Simulation summary

half-Heusler YAuSn, Y$_{Au}^{×}$ defect, 24-atom supercell by GGA-PBEsol (remark: doubtful) => net magnetic moment of the simulation cell (spin only) 0.145 μ_B, largest atomic spin magnetic moment 0.024 μ_B